| Compound | Space group | Case | Theory | Remark | Result |
|---|---|---|---|---|---|
| hexagonal YCuP (112̄0) surface | #187 | thickness t = 7.8 Å | v2-sregTM | - | work function Φ 3.87 eV |
| tetragonal ScPd₂In₇ (100) surface | #139 | thickness t = 9.0 Å | DFT-PBEsol | - | surface energy 0.92 J/m² |
| rhombohedral In₂Al₆As₃Sb₅ | #160 | neutral antimony vacancy (site 4 of 5), 48 atoms/cell | DFT (r2SCAN) | doubtful | net magnetic moment of the simulation cell (spin only) 0.375 Bohr magnetons; highest spin moment of any atom 0.019 Bohr magnetons |
| monoclinic Ba₃SrCu₂As₂O₂ | #6 | - | MACE-MPA-0 (machine-learned potential) | - | B_0 50 GPa |
| tetragonal CaPt₂O₄ | #131 | copper incorporated on the platinum sublattice, 1 in every 8 substituted | DFT-PBEsol | - | substitutional energy 0.16 eV |
| monoclinic In₃Ga₃SSe₅ | #8 | ultrathin sheet, layer count 1 | DFT (LDA) | - | IP 5.88 eV |
| tetragonal Ta₅RhPt₄ (101) surface | #123 | thickness t = 5.5 Å | EV93 | - | work function Φ 4.07 eV |
| rhombohedral KInSbH (112̄0) surface | #160 | thickness t = 13.6 Å | HISS | - | EA 2.58 eV |
| Ga5Al3N4P4 | Pm | - | hybrid DFT (HSE06) | - | calculated largest spacing between adjacent energy levels near the Fermi level 0.215 eV; calculated highest occupied to lowest unoccupied eigenvalue gap 0.215 eV |
| orthorhombic Ni₂Co₅CuAl₈ | #38 | - | DFT-PBEsol | - | ΔH_f -0.58 eV/atom |
| orthorhombic ZrTaCr₂O₈ | #65 | neutral oxygen vacancy (next to 2 Cr and 1 Zr), 24 atoms/cell | DFT (r2SCAN) | - | DOS within ~0.4 eV of E_F 0.012 states/eV per atom; net magnetic moment of the simulation cell (spin only) 12 Bohr magnetons; highest spin moment of any atom 2.512 Bohr magnetons |
| BaSrSeTe | R3m | (11-20) surface, 11.6 Å film | WC | - | EA 2.49 eV |